When trigonal AgPd2AuSn2 (P3m1, no. 156) is calculated with MACE-MPA-0 (machine-learned potential), the ΔHf is -0.25 eV per atom.
When monoclinic Bi2Sb2Se3Te3 (Cm, no. 8) is calculated with PET-MAD-S 1.6+D3(BJ) (machine-learned potential), the ΔHf is -0.26 eV per atom.
We ran DFT-PBEsol on cubic SnHg3Hf4O12 (Im-3, no. 204) and found that its ΔHf is -2.36 eV per atom.
We ran DFT (LDA) on SnPb4STe4 (R3m) and found that its ΔHf is -0.42 eV per atom.
We ran MACE-MPA-0 (machine-learned potential) on hexagonal RuMoCN (P-6m2, no. 187) and found that its ΔHf is 0.21 eV per atom.
When hexagonal ordered Hf0.5Ti0.5N (P-6m2, no. 187) is calculated with DFT-PBEsol, the ΔHf is -1.85 eV per atom.
When monoclinic ScGa3Al2N6 (Cm, no. 8) is calculated with PET-OMat-S (machine-learned potential), the ΔHf is -0.99 eV per atom.
We ran DFT (r2SCAN) on trigonal Fe3Co2Ni (P-3m1, no. 164) (remark: doubtful: it includes the strain energy of another functional's geometry) and found that its ΔHf is -0.11 eV per atom.
When YLuO3 (P-3m1) is calculated with DFT-PBE, the ΔHf is -3.58 eV per atom.
We ran DFT-PBE on monoclinic RuNiSi4 (C2/m, no. 12) and found that its ΔHf is -0.38 eV per atom.
When orthorhombic Ge2ZrTiO6 (Amm2, no. 38) is calculated with DFT-PBE, the ΔHf is -2.28 eV per atom.
When tetragonal SnSi5 (I-4m2, no. 119) is calculated with DFT-PBE, the ΔHf is 0.10 eV per atom.
We ran AM05 on trigonal NaAsSeTe (P3m1, no. 156) and found that its ΔHf is -0.25 eV per atom.
We ran SevenNet-l3i5 (machine-learned potential) on monoclinic Li4RuIrO6 (C2, no. 5) and found that its ΔHf is -1.44 eV per atom.
When tetragonal Sn2GeSiO8 (I-4, no. 82) is calculated with DFT-PBEsol, the ΔHf is -1.92 eV per atom.
When hexagonal Hf2TaNbN4 (P-6m2, no. 187) is calculated with PET-MAD-S 1.6 (machine-learned potential), the ΔHf is -1.63 eV per atom.
When Au6GaAlH12 (R-3m) is calculated with SevenNet-l3i5 (machine-learned potential), the ΔHf is 0.37 eV per atom.
We ran DFT-PBE on hexagonal Ti3Co2Si3 (P6_3/mcm, no. 193) and found that its ΔHf is -0.66 eV per atom.
When rhombohedral Y2ScAlO6 (R-3, no. 148) is calculated with rSCAN, the ΔHf is -3.75 eV per atom.
When Pb2ZrTiO6 (P4/mmm) is calculated with DFT-PBEsol, the ΔHf is -2.45 eV per atom.
We ran DFT-PBE on cubic LuYCo4 (F-43m, no. 216) and found that its ΔHf is -0.24 eV per atom.
We ran DFT-PBE on TaMoN (R3m) and found that its ΔHf is -0.48 eV per atom.
We ran MACE-MPA-0 (machine-learned potential) on GeCO4 (P4/nbm) and found that its ΔHf is -0.91 eV per atom.
When rhombohedral Zn3Sc2O6 (R3m, no. 160) is calculated with DFT-PBEsol, the ΔHf is -2.39 eV per atom.